First-principles data

Within PBEsol + non-self-consistent spin-orbit coupling on rescaled r2SCAN geometries, an unsupported 3.89-nm-thick nanosheet with (010) faces, made of hafnium disilicide (space group Cmcm) (26 atomic layers thick, terminated on each side by Si 2.10 Å above the next Hf plane before relaxation, current in the [100] direction at 300 K) (remark: not checked against measurements) is found to have a width-normalised Sharvin conductance GSh/W of 16.3 G₀/nm, a ballistic Landauer conductance per cross-sectional area G/A of 0.326 ×10¹⁵ S/m², a ratio of ballistic conductance per cross-sectional area to that of the bulk of 0.883 and a conductivity ratio σ/σ_bulk assuming equal, constant relaxation times of 0.725.

Within PBEsol + non-self-consistent spin-orbit coupling on rescaled r2SCAN geometries, a free-standing 1.78 nm thick (0001) film of Re (space group P63/mmc) (8 atomic layers, 300 K, current along [11-20]) (remark: not checked against measurements) is found to have a ballistic conductance per unit width at E − EF = -0.2 eV of 27.6 G₀/nm, a ballistic conductance per unit width at E − EF = -0.1 eV of 26.2 G₀/nm, a ballistic conductance per unit width at E − EF = +0.1 eV of 21.9 G₀/nm and a ballistic conductance per unit width at E − EF = +0.2 eV of 21.1 G₀/nm.

An unsupported 2.94-nm-thick nanosheet with (11-20) faces, made of tantalum nitride (space group P-6m2) (20 atomic layers thick, [0001] transport direction, T = 300 K) was studied in PBEsol on rescaled r2SCAN geometries (remark: not checked against measurements), where its ballistic conductance per unit width at E − EF = -0.2 eV equals 7.62 G₀/nm, its ballistic conductance per unit width at E − EF = -0.1 eV equals 7.32 G₀/nm, its ballistic conductance per unit width at E − EF = +0.1 eV equals 7.06 G₀/nm and its ballistic conductance per unit width at E − EF = +0.2 eV equals 7.41 G₀/nm.

An unsupported 1.03-nm-thick nanosheet with (100) faces, made of osmium monosilicide (space group Pm-3m) (conduction along [010] at 300 K, 7 layers of atoms, each face ending in silicon) was studied in r2SCAN meta-GGA (remark: not checked against measurements; magnetic here, unlike the bulk, perhaps spuriously; functionals differ widely on its moments), where its width-normalised Sharvin conductance GSh/W equals 7.56 G₀/nm, its ballistic Landauer conductance per cross-sectional area G/A equals 0.569 ×10¹⁵ S/m², its ratio of ballistic conductance per cross-sectional area to that of the bulk equals 1.31, its conductivity ratio σ/σ_bulk assuming equal, constant relaxation times equals 0.602 and its ratio of majority-spin to total ballistic conductance equals 45 %.

An unsupported 1.86-nm-thick nanosheet with (0001) faces, made of titanium (space group P63/mmc) (8 atomic layers thick, [11-20] transport direction, T = 300 K) was studied in PBEsol on rescaled r2SCAN geometries (remark: not checked against measurements; functionals differ widely on its moments), where its width-normalised Sharvin conductance GSh/W equals 19.9 G₀/nm, its ballistic Landauer conductance per cross-sectional area G/A equals 0.842 ×10¹⁵ S/m², its ratio of ballistic conductance per cross-sectional area to that of the bulk equals 1.29, its conductivity ratio σ/σ_bulk assuming equal, constant relaxation times equals 1.03 and its ratio of majority-spin to total ballistic conductance equals 50 %.

An unsupported 1.28-nm-thick nanosheet with (0001) faces, made of tungsten carbide (space group P-6m2) (thickness 9 atomic layers, two W-terminated surfaces, plus an ordered top-side N adlayer, areal density 6.8 at./nm², T = 300 K, I ∥ [1-100]) was studied in PBEsol on rescaled r2SCAN geometries (remark: not checked against measurements), where its width-normalised Sharvin conductance GSh/W equals 8.18 G₀/nm, its ballistic Landauer conductance per cross-sectional area G/A equals 0.498 ×10¹⁵ S/m², its ratio of ballistic conductance per cross-sectional area to that of the bulk equals 1.64, its conductivity ratio σ/σ_bulk assuming equal, constant relaxation times equals 1.36 and its ballistic conductance normalized to the clean-film value in the same crystallographic direction equals 1.17.

Within PBEsol + non-self-consistent spin-orbit coupling on rescaled r2SCAN geometries, an unsupported 1.94-nm-thick nanosheet with (001) faces, made of zirconium trialuminide (space group I4/mmm) (D0₂₃-type film of 13 atomic planes, Al termination on both sides, surface cut 2.14 Å above the first Al/Zr plane beneath, T = 300 K, I ∥ [110]) (remark: not checked against measurements) is found to have a ballistic conductance per unit width at E − EF = -0.2 eV of 9.90 G₀/nm, a ballistic conductance per unit width at E − EF = -0.1 eV of 11.6 G₀/nm, a ballistic conductance per unit width at E − EF = +0.1 eV of 13.5 G₀/nm and a ballistic conductance per unit width at E − EF = +0.2 eV of 13.4 G₀/nm.